HSE12s run on Cs2SeCl6 (Fm-3m), (110) surface, 3.6 Å film finished: electron affinity (EA) = 3.28 eV